Calculated properties

GGA-PBE gives a sheet of SnGeS2Se2 (remark: doubtful: the cell and its end members may not have kept one structure) a mixing energy relative to isostructural SnSSe and GeSSe sheets of 18.94 meV atom⁻¹.